Formula & Symmetry & Method & Calculated density [g/cm³] & Nearest-neighbor distance averaged over all atoms [Å] & Lattice parameter a [Å] & Unit cell dimension b [Å] & Lattice parameter c [Å] & Mean distance between the niobium site and the 6 closest atoms [Å] \\
\hline
NbSe & Cmcm & r²SCAN & 8.013 & 2.641 & 3.427 & 5.944 & 6.994 & 2.642 \\